{"compound": "a-Si3N4 with 4.3 NH2/nm² and 4.3 NH/nm²", "system": "Mo(CO)6 adsorbed, 1.16 nm² surface unit cell", "method": "r2SCAN+rVV10", "remark": "one patch of a glass that a learned potential made; the slab has a lower form", "adsorption-induced dipole moment per cell, positive if its positive end points away from the surface [e Å]": -0.31, "shift in the adsorption energy due to zero-point vibrations [eV]": 0.02, "harmonic adsorption entropy at 250 °C and 1 bar [J/(mol K)]": -170}